amorphous SiO₂ surface bearing 4.1 OH groups per nm², reaction O-[C5H10F3Si]* + HfCl4 → O-HfCl3* + [C5H10F3Si]Cl at a full inhibitor layer of (dimethylamino)dimethyl(3,3,3-trifluoropropyl)silane (bound by SiMe2(C2H4CF3)(NMe2) + H* → SiC5H10F3* + C2H7N; 2.1 per nm²), 1.45 nm² cell, gas at 10 Pa by transition-state theory on HSE06-D3(BJ)//r2SCAN+rVV10 (remark: not checked against measurements; one patch of a glass that a learned potential made; the slab has a lower form; with estimated vibrations) → log10 of the site-normalised net rate (s⁻¹) at 150 °C, parallel reactions not considered -17.4, log10 of the site-normalised net rate (s⁻¹) at 250 °C, parallel reactions not considered -14.1, log10 of the site-normalised net rate (s⁻¹) at 350 °C, parallel reactions not considered -11.9
bare TiN(100), reaction MoO2(acac)2 → C10H13MoO6* + H* (by C-H scission, on the surface's metal atoms; MoO2(acac)2 = bis(acetylacetonato)dioxomolybdenum), 1.78 nm² cell, gas at 10 Pa by transition-state theory on rev-vdW-DF2//r2SCAN+rVV10 (remark: this method missed its lab check on sticking probabilities; assumes that the H is carried off; crowded by its periodic images; the adsorbed molecule has a nearly broken bond; with estimated vibrations) → log10 of the site-normalised net rate (s⁻¹) at 150 °C, parallel reactions not considered -0.7, log10 of the site-normalised net rate (s⁻¹) at 250 °C, parallel reactions not considered 1.7, log10 of the site-normalised net rate (s⁻¹) at 350 °C, parallel reactions not considered 3.3, log10 of the site-normalised net rate (s⁻¹) at 450 °C, parallel reactions not considered 3.9
clean (0001) surface of ruthenium, reaction HfCp(NMe2)3 → C11H22HfN3* + H* (by C-H scission; HfCp(NMe2)3 = (cyclopentadienyl)tris(dimethylamido)hafnium) at a full inhibitor layer of benzenethiol (bound by PhSH → C6H5S* + ½ H2; 1.9 per nm²), less one molecule per cell,, 1.57 nm² cell, gas at 10 Pa by transition-state theory on rev-vdW-DF2//r2SCAN+rVV10 (remark: not checked against measurements; an unconfirmed saddle; assumes that the H is carried off; the inhibitors move aside, over an unknown barrier; with estimated vibrations) → log10 of the site-normalised net rate (s⁻¹) at 150 °C, parallel reactions not considered 4.1, log10 of the site-normalised net rate (s⁻¹) at 250 °C, parallel reactions not considered 4.0, log10 of the site-normalised net rate (s⁻¹) at 350 °C, parallel reactions not considered 2.9
clean (111) surface of copper, reaction HfCp(OMe)3 → Hf(C5H5)(OMe)2* + OMe* (HfCp(OMe)3 = (cyclopentadienyl)trimethoxohafnium) at a full inhibitor layer of acetic acid (bound by AcOH → C2H3O2* + ½ H2; 6.7 per nm²), less one molecule per cell,, 1.48 nm² cell, gas at 10 Pa by transition-state theory on optB88-vdW//r2SCAN+rVV10 (remark: not checked against measurements; the inhibitors move aside, over an unknown barrier; the product can fall back, so it assumes a further step that takes 1 s; with estimated vibrations) → log10 of the site-normalised net rate (s⁻¹) at 150 °C, parallel reactions not considered -6.7, log10 of the site-normalised net rate (s⁻¹) at 250 °C, parallel reactions not considered -8.4, log10 of the site-normalised net rate (s⁻¹) at 350 °C, parallel reactions not considered -9.7
Co native oxide surface model: wurtzite CoO(0001), 5.7 OH/nm², all bridging, reaction C6H11* + H2O → C6H12O + H* at a full inhibitor layer of 3-hexyne (bound by hexyne + H* → C6H11*; 2.8 per nm²), 1.40 nm² cell, gas at 10 Pa by transition-state theory on rev-vdW-DF2//r2SCAN+rVV10 (remark: r2SCAN+rVV10 missed its lab check on layers' densities and losses; a higher saddle may lie on the way; a lower path may exist; includes a rearrangement of the surface; this method nearly closes the oxide's gap; with estimated vibrations) → log10 of the site-normalised net rate (s⁻¹) at 150 °C, parallel reactions not considered -14.0, log10 of the site-normalised net rate (s⁻¹) at 250 °C, parallel reactions not considered -11.2, log10 of the site-normalised net rate (s⁻¹) at 350 °C, parallel reactions not considered -9.3, log10 of the site-normalised net rate (s⁻¹) at 450 °C, parallel reactions not considered -7.8
amorphous HfO₂ surface bearing 6.7 OH groups per nm², reaction O-[C3H9Si]* + GaCl3 → O-GaCl2* + [C3H9Si]Cl at a full inhibitor layer of (dimethylamino)trimethylsilane (bound by SiMe3(NMe2) + H* → SiC3H9* + C2H7N; 2.5 per nm²), 1.19 nm² cell, gas at 10 Pa by transition-state theory on rev-vdW-DF2//r2SCAN+rVV10 (remark: not checked against measurements; one patch of a glass that a learned potential made; with estimated vibrations) → log10 of the site-normalised net rate (s⁻¹) at 150 °C, parallel reactions not considered -8.8, log10 of the site-normalised net rate (s⁻¹) at 250 °C, parallel reactions not considered -4.7, log10 of the site-normalised net rate (s⁻¹) at 350 °C, parallel reactions not considered -3.7
amorphous Al₂O₃ surface bearing 7.2 OH groups per nm², reaction O-H* + InCp → O-In* + CpH (InCp = (cyclopentadienyl)indium) at a full inhibitor layer of (dimethylamino)trimethylsilane (bound by SiMe3(NMe2) + H* → SiC3H9* + C2H7N; 2.7 per nm²), 1.11 nm² cell, gas at 10 Pa by transition-state theory on HSE06-D3(BJ)//r2SCAN+rVV10 (remark: not checked against measurements; one patch of a glass that a learned potential made; the slab has a lower form; with estimated vibrations) → log10 of the site-normalised net rate (s⁻¹) at 150 °C, parallel reactions not considered -3.1, log10 of the site-normalised net rate (s⁻¹) at 250 °C, parallel reactions not considered -2.5, log10 of the site-normalised net rate (s⁻¹) at 350 °C, parallel reactions not considered -2.0
bare W(110), reaction Ru(tmm)(CO)3 → C7H5O3Ru* + H* (by C-H scission; Ru(tmm)(CO)3 = tricarbonyl(trimethylenemethane)ruthenium) at a full inhibitor layer of butanethiol (bound by BuSH → C4H9S* + ½ H2; 6.1 per nm²), less one molecule per cell,, 1.48 nm² cell, gas at 10 Pa by transition-state theory on rev-vdW-DF2//r2SCAN+rVV10 (remark: not checked against measurements; assumes that the H is carried off; the reference layer relaxed to a lower form; with estimated vibrations) → log10 of the site-normalised net rate (s⁻¹) at 150 °C, parallel reactions not considered -18.2, log10 of the site-normalised net rate (s⁻¹) at 250 °C, parallel reactions not considered -15.4, log10 of the site-normalised net rate (s⁻¹) at 350 °C, parallel reactions not considered -13.4